harmonic transition-state theory on rev-vdW-DF2 run on SiCH3(ads) → CH3(ads) + Si(ads) on Al/Cu-terminated θ-CuAl2(101) (remark: this method missed its lab check on barriers) finished: log10(k1/s⁻¹), forward step, T = 200 °C = 2.6, log10(k1/s⁻¹), forward step, T = 300 °C = 4.2, log10(k1/s⁻¹), forward step, T = 400 °C = 5.4, log10 of the reverse rate coefficient in s⁻¹ per surface site at 300 °C, for unit coverages of the reacting species = 4.7
harmonic transition-state theory on rev-vdW-DF2 run on zinc-assisted abstraction RuCl4* + Zn* → RuCl3* + ZnCl* on Ru(0001) precovered with 15.7 Zn per nm², A = 1.02 nm² (remark: this method missed its lab check on clean surfaces' barriers; the path's real top is probably higher; the barrier may be too low, as DFT didn't follow the whole path; only an estimate, as no saddle converged; may be too fast, as any rise to the separated fragments isn't counted) finished: base-10 logarithm of the per-site forward rate constant in s⁻¹ at 200 °C and unit coverages = 9.6, base-10 logarithm of the per-site forward rate constant in s⁻¹ at 300 °C and unit coverages = 10.2, base-10 logarithm of the per-site forward rate constant in s⁻¹ at 400 °C and unit coverages = 10.6
harmonic transition-state theory on rev-vdW-DF2 run on reaction MoH2Cp2* + H* → MoHCp2* + H2* on Mo/Si-terminated tetragonal MoSi2(110) (remark: this method missed its lab check on barriers) finished: base-10 logarithm of the per-site forward rate constant in s⁻¹ at 200 °C and unit coverages = 8.3, base-10 logarithm of the per-site forward rate constant in s⁻¹ at 300 °C and unit coverages = 9.0, base-10 logarithm of the per-site forward rate constant in s⁻¹ at 400 °C and unit coverages = 9.5, log10 of the reverse rate coefficient in s⁻¹ per surface site at 300 °C, for unit coverages of the reacting species = 11.1
harmonic transition-state theory on rev-vdW-DF2 run on oxygen-assisted abstraction IrCl(CO)3* + O* → IrCl(CO)2* + CO2* on Ir(111) precovered with 7.8 O per nm², A = 1.03 nm² (remark: this method missed its lab check on clean surfaces' barriers; the barrier may be too high, as the path starts above the reactants' lowest state; the layer rearranges into a higher form than its reference, and a lower one may exist; the barrier may be too low, as DFT didn't follow the whole path; a lower path may have been missed; DFT didn't follow the whole path; may be too fast, as any rise to the separated fragments isn't counted) finished: base-10 logarithm of the per-site forward rate constant in s⁻¹ at 200 °C and unit coverages = 1.0, base-10 logarithm of the per-site forward rate constant in s⁻¹ at 300 °C and unit coverages = 3.2, base-10 logarithm of the per-site forward rate constant in s⁻¹ at 400 °C and unit coverages = 4.7
harmonic transition-state theory on rev-vdW-DF2 run on dissociation of adsorbed WCl6 into adsorbed WCl5 and Cl on H-covered, Si-terminated tetragonal WSi2(112) (7.2 H nm⁻²), A = 1.24 nm² (remark: this method missed its lab check on clean surfaces' barriers; the layer rearranges into a higher form than its reference, and a lower one may exist; a ligand has nearly left the adsorbed molecule; no saddle, and the path may rise further; may be too fast, as any rise to the separated fragments isn't counted) finished: log10(k1/s⁻¹), forward step, T = 200 °C = 10.4, log10(k1/s⁻¹), forward step, T = 300 °C = 10.8, log10(k1/s⁻¹), forward step, T = 400 °C = 11.0
harmonic transition-state theory on optB88-vdW//rev-vdW-DF2 run on reaction Ti(CH3)2Cp2* → Ti(CH3)2(Cp)* + (Cp)* on Si-terminated TiSi(210) (axes b < c < a) (remark: the same calculation in rev-vdW-DF2 missed its lab check on barriers; DFT didn't follow the whole path; the saddle is mainly another motion than the bond's breaking) finished: log10(k1/s⁻¹), forward step, T = 200 °C = 0.0, log10(k1/s⁻¹), forward step, T = 300 °C = 2.3, log10(k1/s⁻¹), forward step, T = 400 °C = 3.9, log10 of the reverse rate coefficient in s⁻¹ per surface site at 300 °C, for unit coverages of the reacting species = -6.3, log10 of the reaction probability per gas-surface collision at 300 °C = -5.5
harmonic transition-state theory on RPBE//rev-vdW-DF2 run on dissociation of Rh(cyclo[C(CHCH3)CHCHCHCH])(CHD)* into Rh(CHD)* and cyclo[C(CHCH3)CHCHCHCH]* on the Rh(111) surface, chd: 1,3-cyclohexadiene (remark: an adsorbate's ring lies on the surface, and has nearly left its metal) finished: log10(k1/s⁻¹), forward step, T = 200 °C = 7.3, log10(k1/s⁻¹), forward step, T = 300 °C = 8.4, log10(k1/s⁻¹), forward step, T = 400 °C = 9.1
harmonic transition-state theory on optB88-vdW//rev-vdW-DF2 run on reaction Ru(chd)(CO)* → Ru(chd)* + CO* on Ru/Si-terminated CsCl-type RuSi(110) precovered with 14.4 Si per nm², 0.97 nm² cell, chd: 1,3-cyclohexadiene (remark: the same calculation in rev-vdW-DF2 missed its lab check on clean surfaces' barriers; the surface itself rearranges; the saddle has no imaginary mode on a rigid slab) finished: log10(k1/s⁻¹), forward step, T = 200 °C = -2.2, log10(k1/s⁻¹), forward step, T = 300 °C = 0.3, log10(k1/s⁻¹), forward step, T = 400 °C = 2.1
harmonic transition-state theory on rev-vdW-DF2 run on reaction SiH3CH3* → SiH2CH3* + H* on Si-terminated CoSi2(111) precovered with 3.6 CO per nm², A = 1.12 nm² (remark: this method missed its lab check on clean surfaces' barriers) finished: log10(k1/s⁻¹), forward step, T = 200 °C = 6.5, log10(k1/s⁻¹), forward step, T = 300 °C = 7.5, log10(k1/s⁻¹), forward step, T = 400 °C = 8.2, log10 of the reverse rate coefficient in s⁻¹ per surface site at 300 °C, for unit coverages of the reacting species = 5.0
harmonic transition-state theory on rev-vdW-DF2 run on reaction tmm* → CH2C(CH)CH2* + H* on Al-terminated Ni2Al3(10-11), tmm: trimethylenemethane (remark: this method missed its lab check on barriers) finished: log10(k1/s⁻¹), forward step, T = 200 °C = -5.5, log10(k1/s⁻¹), forward step, T = 300 °C = -2.3, log10(k1/s⁻¹), forward step, T = 400 °C = 0.1, log10 of the reverse rate coefficient in s⁻¹ per surface site at 300 °C, for unit coverages of the reacting species = -0.8
harmonic transition-state theory on optB88-vdW//rev-vdW-DF2 run on reaction Zr(N(CH3)2)3(Cp)* → Zr(N(CH3)2)2(Cp)* + N(CH3)2* on Si-terminated ZrSi2(021) (axes c < a < b) (remark: the same calculation in rev-vdW-DF2 missed its lab check on barriers) finished: log10(k1/s⁻¹), forward step, T = 200 °C = 8.0, log10(k1/s⁻¹), forward step, T = 300 °C = 8.8, log10(k1/s⁻¹), forward step, T = 400 °C = 9.3, log10 of the reverse rate coefficient in s⁻¹ per surface site at 300 °C, for unit coverages of the reacting species = -5.3, log10 of the reaction probability per gas-surface collision at 300 °C = -0.1
harmonic transition-state theory on optB88-vdW//rev-vdW-DF2 run on decomposition of SiH3CH3* to CH3* + SiH3* on acac-covered Ni/Si-terminated NiSi(111) at 1.9 acac/nm², 1.54 nm² cell, acac: acetylacetonate (remark: the same calculation in rev-vdW-DF2 missed its lab check on clean surfaces' barriers; only an estimate, as no saddle converged) finished: log10(k1/s⁻¹), forward step, T = 200 °C = -5.8, log10(k1/s⁻¹), forward step, T = 300 °C = -2.9, log10(k1/s⁻¹), forward step, T = 400 °C = -0.8, log10 of the reverse rate coefficient in s⁻¹ per surface site at 300 °C, for unit coverages of the reacting species = -9.5, log10 of the unblocked reaction probability per gas-surface encounter at 300 °C (no blocking by the layer) = -14.1
harmonic transition-state theory on r2SCAN+rVV10//rev-vdW-DF2 run on the reaction Ni(tmeda)Cl2* → Ni(CH3N(CH3)CH2CHN(CH3)CH3)Cl2* + H* on Ni(111), tmeda: tetramethylethylenediamine (remark: the same calculation in rev-vdW-DF2 missed its lab check on barriers; may be bound too weakly, as this method favours another spin; the barrier may be far too high, as the path may not begin at the reactant's lowest pose; it probably has a faster way to split; only an estimate, as no saddle converged) finished: log10(k1/s⁻¹), forward step, T = 200 °C = -1.4, log10(k1/s⁻¹), forward step, T = 300 °C = 1.0, log10(k1/s⁻¹), forward step, T = 400 °C = 2.7, log10 of the reverse rate coefficient in s⁻¹ per surface site at 300 °C, for unit coverages of the reacting species = -5.5, log10 of the reaction probability per gas-surface collision at 300 °C = 0.0
harmonic transition-state theory on r2SCAN+rVV10//rev-vdW-DF2 run on the reaction cyclo[CH2CH2CHCHCH]* → CpH* + H* on Si/Ti-terminated Ti5Si3(0001) (remark: the same calculation in rev-vdW-DF2 missed its lab check on barriers; run without spin, with rev-vdW-DF2's change with spin added; the program warned about an electronic state) finished: log10(k1/s⁻¹), forward step, T = 200 °C = 6.3, log10(k1/s⁻¹), forward step, T = 300 °C = 7.6, log10(k1/s⁻¹), forward step, T = 400 °C = 8.6, log10 of the reverse rate coefficient in s⁻¹ per surface site at 300 °C, for unit coverages of the reacting species = -2.0
harmonic transition-state theory on r2SCAN+rVV10//rev-vdW-DF2 run on the reaction Si2Cl6* → 2 SiCl3* on Si-terminated Mo3Si(110) precovered with 3.0 PF3 per nm², 1.35 nm² cell (remark: the same calculation in rev-vdW-DF2 missed its lab check on clean surfaces' barriers; the layer rearranges into a higher form than its reference, and a lower one may exist; only an estimate, as no saddle converged; may be too fast, as any rise to the separated fragments isn't counted) finished: log10(k1/s⁻¹), forward step, T = 200 °C = 2.2, log10(k1/s⁻¹), forward step, T = 300 °C = 4.0, log10(k1/s⁻¹), forward step, T = 400 °C = 5.2
harmonic transition-state theory on optB88-vdW//rev-vdW-DF2 run on reaction Al(CH3CH(CH2)CH3)(acac)* → Al(CH3CH(CH2)CH3)* + acac* on Al/Cu-terminated η2-CuAl(001) (axes b < c < a), acac: acetylacetonate (remark: the same calculation in rev-vdW-DF2 missed its lab check on barriers) finished: log10(k1/s⁻¹), forward step, T = 200 °C = -4.0, log10(k1/s⁻¹), forward step, T = 300 °C = -0.7, log10(k1/s⁻¹), forward step, T = 400 °C = 1.7, log10 of the reverse rate coefficient in s⁻¹ per surface site at 300 °C, for unit coverages of the reacting species = 8.1
harmonic transition-state theory on optB88-vdW//rev-vdW-DF2 run on reaction Mo((CH3)3CN)(N(CH3)2)2* → Mo((CH3)3CN)(N(CH3)2)* + N(CH3)2* on Si-terminated Mo5Si3(110) (remark: the same calculation in rev-vdW-DF2 missed its lab check on barriers; the barrier may be too low, as DFT didn't follow the whole path) finished: log10(k1/s⁻¹), forward step, T = 200 °C = 12.6, log10(k1/s⁻¹), forward step, T = 300 °C = 12.6, log10(k1/s⁻¹), forward step, T = 400 °C = 12.7
harmonic transition-state theory on optB88-vdW//rev-vdW-DF2 run on surface reaction SiHCl3(a) → SiCl3(a) + H(a) on the Si termination of NbSi2(10-12) in the presence of 13.7 preadsorbed Si atoms per nm², A = 1.53 nm² (remark: the same calculation in rev-vdW-DF2 missed its lab check on clean surfaces' barriers; the layer has a lower arrangement that the search missed; the surface itself rearranges; may be too fast, as any rise to the separated fragments isn't counted) finished: log10(k1/s⁻¹), forward step, T = 200 °C = 5.8, log10(k1/s⁻¹), forward step, T = 300 °C = 6.9, log10(k1/s⁻¹), forward step, T = 400 °C = 7.7, log10 of the reaction probability per gas-surface collision at 300 °C = -4.1
harmonic transition-state theory on r2SCAN+rVV10//rev-vdW-DF2 run on surface Co(CO)3(NO) splitting into Co(CO)3 and NO, all adsorbed, on Co/Si-terminated CoSi(100) precovered with 5.1 CH3 per nm², A = 1.17 nm² (remark: the same calculation in rev-vdW-DF2 missed its lab check on clean surfaces' barriers; the surface itself rearranges; the layer rearranges into a higher form than its reference, and a lower one may exist; an adsorbed state may be short-lived; the barrier may be too high, as the path starts above the reactants' lowest state; the saddle has no imaginary mode on a rigid slab; the slab's lower magnetic state isn't used; may be too fast, as any rise to the separated fragments isn't counted; further bonds break past the saddle) finished: log10(k1/s⁻¹), forward step, T = 200 °C = 4.6, log10(k1/s⁻¹), forward step, T = 300 °C = 6.0, log10(k1/s⁻¹), forward step, T = 400 °C = 6.9
harmonic transition-state theory on RPBE//rev-vdW-DF2 run on reaction AlCpCl* → Al(Cp)* + Cl* on Al/Co-terminated CoAl(110) (remark: an adsorbate's ring lies on the surface, and has nearly left its metal) finished: log10(k1/s⁻¹), forward step, T = 200 °C = -0.1, log10(k1/s⁻¹), forward step, T = 300 °C = 2.0, log10(k1/s⁻¹), forward step, T = 400 °C = 3.6
harmonic transition-state theory on rev-vdW-DF2 run on the reaction Hf(NH3)Cp2* → Hf(NH2)Cp2* + H* on Hf/N-terminated HfN(100) (remark: this method missed its lab check on barriers; the barrier may be far too high, as the path may not begin at the reactant's lowest pose; DFT didn't follow the whole path) finished: log10(k1/s⁻¹), forward step, T = 200 °C = 1.7, log10(k1/s⁻¹), forward step, T = 300 °C = 3.8, log10(k1/s⁻¹), forward step, T = 400 °C = 5.2, log10 of the reverse rate coefficient in s⁻¹ per surface site at 300 °C, for unit coverages of the reacting species = -10.2
harmonic transition-state theory on rev-vdW-DF2 run on the reaction AlCpCl2* → AlCpCl* + Cl* on Al/Ru-terminated RuAl(110) (remark: this method missed its lab check on barriers; an adsorbate's ring lies on the surface, and has nearly left its metal) finished: log10(k1/s⁻¹), forward step, T = 200 °C = 10.2, log10(k1/s⁻¹), forward step, T = 300 °C = 10.7, log10(k1/s⁻¹), forward step, T = 400 °C = 11.0, log10 of the reverse rate coefficient in s⁻¹ per surface site at 300 °C, for unit coverages of the reacting species = 12.7
harmonic transition-state theory on RPBE//rev-vdW-DF2 run on the reaction Ti(CH3)2Cp2* → Ti(CH3)2(Cp)* + (Cp)* on Si-terminated C54-TiSi2(111) precovered with 8.8 Cl per nm², 1.82 nm² cell (remark: the surface itself rearranges; the layer rearranges into a lower form than its reference; the barrier may be far too high, as the path may not begin at the reactant's lowest pose; counts from the reactant's rearranged layer; the top may be too high, as its layer is in a higher form than the reactant's; may include a further rebuilding of the surface; a lower path may have been missed; only an estimate, as no saddle converged; may be too fast, as any rise to the separated fragments isn't counted; the reactant is unbound in this method, so this means little) finished: log10(k1/s⁻¹), forward step, T = 200 °C = -11.8, log10(k1/s⁻¹), forward step, T = 300 °C = -7.4, log10(k1/s⁻¹), forward step, T = 400 °C = -4.3
harmonic transition-state theory on RPBE//rev-vdW-DF2 run on reaction SiH2Cl2* → SiH2Cl* + Cl* on Si-terminated PtSi(011) (axes b < a < c) precovered with 3.8 CH3 per nm², A = 1.58 nm² (remark: the reactant is unbound in this method, so this means little) finished: log10(k1/s⁻¹), forward step, T = 200 °C = 3.8, log10(k1/s⁻¹), forward step, T = 300 °C = 5.2, log10(k1/s⁻¹), forward step, T = 400 °C = 6.1